DFT results

Formula & Symmetry & Case & Method & Remark & Result & observed \\
\hline
Ni4BPb & P4/mmm & - & r2SCAN & - & elastic stiffness constant C33 244.0 GPa; elastic stiffness constant C44 32.72 GPa; Poisson's ratio (Hill) 0.362; longitudinal sound velocity vl (polycrystalline) 4.725 km s⁻¹; aggregate shear-wave velocity VS 2.197 km s⁻¹; Debye temperature derived from elastic moduli 314.7 K & - \\
LaRh2O6 & P-31m & - & MS0 & - & magnetic moment per atom 0.33 μ_B/atom & - \\
TiSi & Cmmm & - & HSE06 & - & atomic volume 14.4 Å^3/atom & - \\
BaPb3 & R-3m & (0001) biaxial strain, ε = +0.8% & r2SCAN & - & lattice parameter a 7.482 Å; c-axis lattice parameter 25.68 Å; theoretical density 9.110 g cm⁻³; average nearest-neighbour interatomic distance 3.390 Å; minimum first-shell coordination distance d_min of Pb 3.195 Å; distance from lead to the furthest atom in its first coordination sphere 4.286 Å & unstrained BaPb3 (Mg3In type, R-3m): density = 9.62 g/cm³ (single crystal, X-ray density, single-crystal X-ray diffraction); unstrained BaPb3 (hR9, R-3m): a = 7.287, c = 25.77 Å \\
CsNa2AsO4 & I-42m & - & r2SCAN & - & E_f -1.82 eV atom⁻¹ & - \\
Ta4SeS11 & Pm & (010) biaxial strain, ε = +1% & LDA & - & calculated E_gap 0.00 eV & - \\
VMoO2 & R-3m & - & PBEsol & - & atomic volume 10.4 Å^3/atom & - \\
NiAs-type MgTe & - & (0001)-plane biaxial strain: +4.5%, cell clamped out of plane & HSE06 & - & average nearest-neighbour interatomic distance 3.054 Å; minimum first-shell coordination distance d_min of Te 3.054 Å; distance from tellurium to the furthest atom in its first coordination sphere 3.054 Å & - \\
MnCo3Ni12 & P4/mmm & - & PBEsol+DMFT & - & maximum dynamically screened moment of a d shell in the paramagnetic state 3.420 μ_B; largest unscreened (instantaneous) d-shell local moment 3.608 μ_B & - \\
Sr2ZrPdO6 & Fm-3m & - & OFR2 & - & E_f -2.51 eV atom⁻¹ & - \\
87R-SiC & - & - & PBEsol+D3(BJ) & - & calculated min. direct gap 2.986 eV & SiC (cubic, F-43m): smallest direct gap = 6.0 eV (300 K) \\
PbTe2 & Pa-3 & - & PBEsol & - & longitudinal sound velocity vl (polycrystalline) 2.382 km s⁻¹; aggregate shear-wave velocity VS 0.787 km s⁻¹; Debye temperature derived from elastic moduli 80.03 K & - \\
Sc6In2N & Fm-3m & +3% biaxial strain in the (111) plane & PET-OMat-S (machine-learned potential) & - & elastic strain energy 18.81 meV atom⁻¹; average in-plane stress (σxx + σyy)/2 (tensile > 0) 4.616 GPa & - \\
Y5Cu4Ga & P4/mmm & -2.4% uniaxial strain along [001] & PET-MAD-S 1.6 (machine-learned potential) & - & atomic volume 20.9 Å^3/atom & - \\
CaCu2O2 & I41/amd & - & SevenNet-l3i5 (machine-learned potential) & - & atomic volume 13.5 Å^3/atom & - \\
La2PtLi & Pmc21 & - & PET-OMat-S (machine-learned potential) & - & K0 46 GPa & - \\
Ti6NiBi2 & P-62m & - & HSE06 & - & atomic volume 18.0 Å^3/atom & - \\
CdHg2SSe2 & Imm2 & - & r2SCAN & - & theoretical density 6.902 g cm⁻³; average nearest-neighbour interatomic distance 2.600 Å; lattice parameter a 4.307 Å; b-axis length 12.92 Å; c-axis lattice parameter 6.084 Å; average Hg-site bond length (4 nearest neighbors) 2.650 Å & - \\
PuSi2 & Cmmm & - & PBEsol & - & theoretical density 9.385 g cm⁻³; average nearest-neighbour interatomic distance 2.523 Å; lattice parameter a 4.061 Å; b-axis length 6.887 Å; c-axis lattice parameter 3.800 Å; average Si-site bond length (11 nearest neighbors) 2.959 Å & PuSi2 (I41/amd): density = 9.12 g/cm³ (pycnometric) \\
CoAlCl6 & C2/m & - & HSE06 & - & calculated min. direct gap 3.495 eV & - \\
Pu4SeS3 & Pm-3m & (001) biaxial strain, ε = +0.8% & SCAN+rVV10 & - & density of states N(E) averaged over approximately EF ± 0.2 eV 3.309 states/eV per atom; spin polarization around the Fermi energy 93.89 %; maximum local spin moment 5.546 μ_B & - \\
Ca2N & R-3m & - & PET-OMAD-S (machine-learned potential) & doubtful: it includes the strain energy of another functional's geometry & E_f -0.86 eV atom⁻¹ & - \\
Ag2GeS3 & Cc & +1.5% biaxial strain in the (001) plane & r2SCAN & - & hole effective mass (harmonic mean over directions) 0.590 m0; elastic strain energy 2.490 meV atom⁻¹; average in-plane stress (σxx + σyy)/2 (tensile > 0) 1.270 GPa & - \\
MnH12TeO9 & R3 & 3 GPa & HSE06 & - & lattice parameter a 8.976 Å; theoretical density 2.816 g cm⁻³; average nearest-neighbour interatomic distance 1.156 Å & - \\